First-principles data

[collision-limit rate theory on PBE0-D3(BJ)//ωB97X-D3(BJ)] protolytic elimination of HCl from InCl3 + N2H4 to form In(NH2NH)Cl2 in the gas phase (remark: the same calculation in ωB97M-V missed its lab check on rates; no saddle was found, and the real rate may be far lower; the pair may be trapped as a complex): upper bound on log10 k_HPL at 100 °C (k in cm³/molecule/s) = -22.4, upper bound on log10 k_HPL at 200 °C (k in cm³/molecule/s) = -19.7, upper bound on log10 k_HPL at 300 °C (k in cm³/molecule/s) = -17.8, upper bound on log10 k_HPL at 400 °C (k in cm³/molecule/s) = -16.5
[collision-limit rate theory on PW6B95-D3(BJ)//ωB97X-D3(BJ)] gas-phase ligand-exchange reaction CuI + AlH3 → CuH + AlH2I (remark: not checked against measurements; no saddle was found, and the real rate may be far lower; the pair may be trapped as a complex): upper bound on log10 k_HPL at 100 °C (k in cm³/molecule/s) = -11.1, upper bound on log10 k_HPL at 200 °C (k in cm³/molecule/s) = -10.6, upper bound on log10 k_HPL at 300 °C (k in cm³/molecule/s) = -10.3, upper bound on log10 k_HPL at 400 °C (k in cm³/molecule/s) = -10.1
[collision-limit rate theory on PW6B95-D3(BJ)//ωB97X-D3(BJ)] gas-phase protolysis Ni(tmeda)Cl2 + CH3OH → Ni(tmeda)(CH3O)Cl + HCl, tmeda: tetramethylethylenediamine (remark: the same calculation in ωB97M-V missed its lab check on rates; no saddle was found, and the real rate may be far lower): upper bound on log10 k_HPL at 100 °C (k in cm³/molecule/s) = -24.5, upper bound on log10 k_HPL at 200 °C (k in cm³/molecule/s) = -21.5, upper bound on log10 k_HPL at 300 °C (k in cm³/molecule/s) = -19.5, upper bound on log10 k_HPL at 400 °C (k in cm³/molecule/s) = -18.0
[collision-limit rate theory on PW6B95-D3(BJ)//ωB97X-D3(BJ)] gas-phase ligand exchange Sc(N(CH3)2)3 + AlH3 → ScH(N(CH3)2)2 + AlH2(N(CH3)2) (remark: not checked against measurements; no saddle was found, and the real rate may be far lower; the pair may be trapped as a complex): upper bound on log10 k_HPL at 100 °C (k in cm³/molecule/s) = -9.4, upper bound on log10 k_HPL at 200 °C (k in cm³/molecule/s) = -9.4, upper bound on log10 k_HPL at 300 °C (k in cm³/molecule/s) = -9.3, upper bound on log10 k_HPL at 400 °C (k in cm³/molecule/s) = -9.3
[collision-limit rate theory on PBE0-D3(BJ)//ωB97X-D3(BJ)] gas-phase ligand-exchange reaction Ga(CH3)3 + Al(CH3)2Cl → Ga(CH3)2Cl + Al(CH3)3 (remark: not checked against measurements; no saddle was found, and the real rate may be far lower): upper bound on log10 k_HPL at 100 °C (k in cm³/molecule/s) = -12.5, upper bound on log10 k_HPL at 200 °C (k in cm³/molecule/s) = -11.9, upper bound on log10 k_HPL at 300 °C (k in cm³/molecule/s) = -11.4, upper bound on log10 k_HPL at 400 °C (k in cm³/molecule/s) = -11.1
[collision-limit rate theory on r²SCAN-D4//ωB97X-D3(BJ)] gas-phase reaction HfCl4 + SiH(OSiH3)3 → Hf(Si(OSiH3)3)Cl3 + HCl, second reactant: a molecular model of a hydride; surface modeled: silica (remark: not checked against measurements; no saddle was found, and the real rate may be far lower; the new group bends back onto the metal, which a surface may not allow; one step's saddle wasn't found in DFT): upper bound on log10 k_HPL at 100 °C (k in cm³/molecule/s) = -41.4, upper bound on log10 k_HPL at 200 °C (k in cm³/molecule/s) = -34.8, upper bound on log10 k_HPL at 300 °C (k in cm³/molecule/s) = -30.5, upper bound on log10 k_HPL at 400 °C (k in cm³/molecule/s) = -27.5
[collision theory for hard spheres 5 Å across] gas-phase oxidative addition Ru(CH3)Cp(CO) + Si2H6 → Ru(SiH3)2(CH3)Cp(CO) (remark: not checked against measurements; no saddle was found, and the real rate may be far lower; may be far slower at low pressure): upper bound on log10 k_HPL at 100 °C (k in cm³/molecule/s) = -9.5, upper bound on log10 k_HPL at 200 °C (k in cm³/molecule/s) = -9.4, upper bound on log10 k_HPL at 300 °C (k in cm³/molecule/s) = -9.4, upper bound on log10 k_HPL at 400 °C (k in cm³/molecule/s) = -9.4
[collision-limit rate theory on CCSD(T)//ωB97X-D3(BJ)] the gas-phase protolysis AlCl3 + (CH3)3CNH2 → Al((CH3)3CNH)Cl2 + HCl (remark: the same calculation in ωB97M-V missed its lab check on rates; no saddle was found, and the real rate may be far lower; the pair may be trapped as a complex): upper bound on log10 k_HPL at 100 °C (k in cm³/molecule/s) = -17.8, upper bound on log10 k_HPL at 200 °C (k in cm³/molecule/s) = -16.3, upper bound on log10 k_HPL at 300 °C (k in cm³/molecule/s) = -15.3, upper bound on log10 k_HPL at 400 °C (k in cm³/molecule/s) = -14.6
[collision-limit rate theory on PBE0-D3(BJ)//ωB97X-D3(BJ)] the gas-phase ligand exchange Ta(CH3)3Cl2 + Al(CH3)3 → Ta(CH3)4Cl + Al(CH3)2Cl (remark: not checked against measurements; no saddle was found, and the real rate may be far lower): upper bound on log10 k_HPL at 100 °C (k in cm³/molecule/s) = -12.0, upper bound on log10 k_HPL at 200 °C (k in cm³/molecule/s) = -11.2, upper bound on log10 k_HPL at 300 °C (k in cm³/molecule/s) = -10.6, upper bound on log10 k_HPL at 400 °C (k in cm³/molecule/s) = -10.2
[collision theory for hard spheres 5 Å across] gas-phase reaction Si(OCH3)3(CH2CH2CH3) + Si(O)(OSiH3)2 → Si(OCH3)(OSiH3)2(OSi(OCH3)2(CH2CH2CH3)), second reactant: a molecular model of a silanone, which is an Si=O; surface modeled: silica (remark: not checked against measurements; no saddle was found, and the real rate may be far lower): upper bound on log10 k_HPL at 100 °C (k in cm³/molecule/s) = -9.6, upper bound on log10 k_HPL at 200 °C (k in cm³/molecule/s) = -9.5, upper bound on log10 k_HPL at 300 °C (k in cm³/molecule/s) = -9.5, upper bound on log10 k_HPL at 400 °C (k in cm³/molecule/s) = -9.5
[collision-limit rate theory on CCSD(T)//ωB97X-D3(BJ)] gas-phase ligand-exchange reaction TiI4 + AlCl3 → TiClI3 + AlCl2I (remark: not checked against measurements; no saddle was found, and the real rate may be far lower): upper bound on log10 k_HPL at 100 °C (k in cm³/molecule/s) = -9.9, upper bound on log10 k_HPL at 200 °C (k in cm³/molecule/s) = -9.8, upper bound on log10 k_HPL at 300 °C (k in cm³/molecule/s) = -9.7, upper bound on log10 k_HPL at 400 °C (k in cm³/molecule/s) = -9.6
[collision-limit rate theory on CCSD(T)//ωB97X-D3(BJ)] gas-phase ligand-exchange reaction ScCl3 + BH3 → ScHCl2 + BH2Cl (remark: not checked against measurements; no saddle was found, and the real rate may be far lower): upper bound on log10 k_HPL at 100 °C (k in cm³/molecule/s) = -25.8, upper bound on log10 k_HPL at 200 °C (k in cm³/molecule/s) = -21.9, upper bound on log10 k_HPL at 300 °C (k in cm³/molecule/s) = -19.4, upper bound on log10 k_HPL at 400 °C (k in cm³/molecule/s) = -17.6
[collision theory for hard spheres 5 Å across] the gas-phase ligand exchange PtCl2(CO)2 + AlH3 → PtHCl(CO)2 + AlH2Cl (remark: not checked against measurements; no saddle was found, and the real rate may be far lower): upper bound on log10 k_HPL at 100 °C (k in cm³/molecule/s) = -9.4, upper bound on log10 k_HPL at 200 °C (k in cm³/molecule/s) = -9.3, upper bound on log10 k_HPL at 300 °C (k in cm³/molecule/s) = -9.3, upper bound on log10 k_HPL at 400 °C (k in cm³/molecule/s) = -9.2
[collision-limit rate theory on PW6B95-D3(BJ)//ωB97X-D3(BJ)] the gas-phase protolysis NbCl5 + HCOOH → Nb(HCOO)Cl4 + HCl (remark: the same calculation in ωB97M-V missed its lab check on rates; no saddle was found, and the real rate may be far lower; a second search found a slower path, over a saddle): upper bound on log10 k_HPL at 100 °C (k in cm³/molecule/s) = -9.6, upper bound on log10 k_HPL at 200 °C (k in cm³/molecule/s) = -9.7, upper bound on log10 k_HPL at 300 °C (k in cm³/molecule/s) = -9.7, upper bound on log10 k_HPL at 400 °C (k in cm³/molecule/s) = -9.7
[collision-limit rate theory on PW6B95-D3(BJ)//ωB97X-D3(BJ)] the gas-phase protolysis ScBr3 + N2H4 → Sc(NH2NH)Br2 + HBr (remark: the same calculation in ωB97M-V missed its lab check on rates; no saddle was found, and the real rate may be far lower; the pair may be trapped as a complex; a second search found a slower path, over a saddle): upper bound on log10 k_HPL at 100 °C (k in cm³/molecule/s) = -12.7, upper bound on log10 k_HPL at 200 °C (k in cm³/molecule/s) = -12.0, upper bound on log10 k_HPL at 300 °C (k in cm³/molecule/s) = -11.6, upper bound on log10 k_HPL at 400 °C (k in cm³/molecule/s) = -11.2
[collision theory for hard spheres 5 Å across] the gas-phase oxidative addition Ru(PhEt) + SiH2Cl2 → Ru(SiH2Cl)(PhEt)Cl, PhEt: ethylbenzene (remark: not checked against measurements; no saddle was found, and the real rate may be far lower; needs a change of spin, so may be far slower; may be far slower at low pressure): upper bound on log10(k_∞/cm³ molecule⁻¹ s⁻¹) on the singlet surface at 100 °C = -9.6, upper bound on log10(k_∞/cm³ molecule⁻¹ s⁻¹) on the singlet surface at 200 °C = -9.5, upper bound on log10(k_∞/cm³ molecule⁻¹ s⁻¹) on the singlet surface at 300 °C = -9.5, upper bound on log10(k_∞/cm³ molecule⁻¹ s⁻¹) on the singlet surface at 400 °C = -9.4
[collision-limit rate theory on ωB97M-V//ωB97X-D3(BJ)] gas-phase ligand-exchange reaction NbF5 + AlI3 → NbF4I + AlFI2 (remark: not checked against measurements; no saddle was found, and the real rate may be far lower): upper bound on log10 k_HPL at 100 °C (k in cm³/molecule/s) = -10.5, upper bound on log10 k_HPL at 200 °C (k in cm³/molecule/s) = -10.1, upper bound on log10 k_HPL at 300 °C (k in cm³/molecule/s) = -9.9, upper bound on log10 k_HPL at 400 °C (k in cm³/molecule/s) = -9.8
[collision-limit rate theory on CCSD(T)//ωB97X-D3(BJ)] gas-phase ligand-exchange reaction SnCl2 + Zn(C2H5)2 → Sn(C2H5)Cl + Zn(C2H5)Cl (remark: not checked against measurements; no saddle was found, and the real rate may be far lower): upper bound on log10 k_HPL at 100 °C (k in cm³/molecule/s) = -9.6, upper bound on log10 k_HPL at 200 °C (k in cm³/molecule/s) = -9.6, upper bound on log10 k_HPL at 300 °C (k in cm³/molecule/s) = -9.5, upper bound on log10 k_HPL at 400 °C (k in cm³/molecule/s) = -9.5
[collision theory for hard spheres 5 Å across] gas-phase reaction CH3CH2OH + Si(O)(OSiH3)3 → CH3CHOH + Si(OH)(OSiH3)3, second reactant: a molecular model of a non-bridging oxygen, which is an Si-O radical; surface modeled: silica (remark: not checked against measurements; no saddle was found, and the real rate may be far lower): upper bound on log10 k_HPL at 100 °C (k in cm³/molecule/s) = -9.4, upper bound on log10 k_HPL at 200 °C (k in cm³/molecule/s) = -9.4, upper bound on log10 k_HPL at 300 °C (k in cm³/molecule/s) = -9.3, upper bound on log10 k_HPL at 400 °C (k in cm³/molecule/s) = -9.3
[collision-limit rate theory on r²SCAN-D4//ωB97X-D3(BJ)] gas-phase ligand-exchange reaction YCl3 + BH3 → YHCl2 + BH2Cl (remark: not checked against measurements; no saddle was found, and the real rate may be far lower; the pair may be trapped as a complex): upper bound on log10 k_HPL at 100 °C (k in cm³/molecule/s) = -26.7, upper bound on log10 k_HPL at 200 °C (k in cm³/molecule/s) = -22.7, upper bound on log10 k_HPL at 300 °C (k in cm³/molecule/s) = -20.0, upper bound on log10 k_HPL at 400 °C (k in cm³/molecule/s) = -18.1
[collision-limit rate theory on PBE0-D3(BJ)//ωB97X-D3(BJ)] gas-phase ligand-exchange reaction Rh(CH2CHCH2)(CO)2 + Zn(C2H5)2 → Rh(C2H5)(CO)2 + Zn(CH2CHCH2)(C2H5) (remark: not checked against measurements; no saddle was found, and the real rate may be far lower; one step's saddle wasn't found in DFT): upper bound on log10 k_HPL at 100 °C (k in cm³/molecule/s) = -21.8, upper bound on log10 k_HPL at 200 °C (k in cm³/molecule/s) = -19.1, upper bound on log10 k_HPL at 300 °C (k in cm³/molecule/s) = -17.3, upper bound on log10 k_HPL at 400 °C (k in cm³/molecule/s) = -16.0
[collision-limit rate theory on ωB97M-V//ωB97X-D3(BJ)] ligand-exchange reaction Ni(tmeda)Cl2(g) + BH3(g) → NiH(tmeda)Cl(g) + BH2Cl(g), tmeda: tetramethylethylenediamine (remark: not checked against measurements; no saddle was found, and the real rate may be far lower; a ground state's spin is unsure): upper bound on log10 k_HPL at 100 °C (k in cm³/molecule/s) = -18.0, upper bound on log10 k_HPL at 200 °C (k in cm³/molecule/s) = -15.8, upper bound on log10 k_HPL at 300 °C (k in cm³/molecule/s) = -14.5, upper bound on log10 k_HPL at 400 °C (k in cm³/molecule/s) = -13.5
[collision-limit rate theory on r²SCAN-D4//ωB97X-D3(BJ)] gas-phase ligand-exchange reaction NbF5 + AlCl3 → NbClF4 + AlCl2F (remark: not checked against measurements; no saddle was found, and the real rate may be far lower; the pair may be trapped as a complex): upper bound on log10 k_HPL at 100 °C (k in cm³/molecule/s) = -9.8, upper bound on log10 k_HPL at 200 °C (k in cm³/molecule/s) = -9.7, upper bound on log10 k_HPL at 300 °C (k in cm³/molecule/s) = -9.6, upper bound on log10 k_HPL at 400 °C (k in cm³/molecule/s) = -9.6
[collision-limit rate theory on PBE0-D3(BJ)//ωB97X-D3(BJ)] gas-phase ligand exchange ScCp2Cl + BH3 → ScHCp2 + BH2Cl (remark: not checked against measurements; no saddle was found, and the real rate may be far lower): upper bound on log10 k_HPL at 100 °C (k in cm³/molecule/s) = -24.8, upper bound on log10 k_HPL at 200 °C (k in cm³/molecule/s) = -21.3, upper bound on log10 k_HPL at 300 °C (k in cm³/molecule/s) = -19.1, upper bound on log10 k_HPL at 400 °C (k in cm³/molecule/s) = -17.5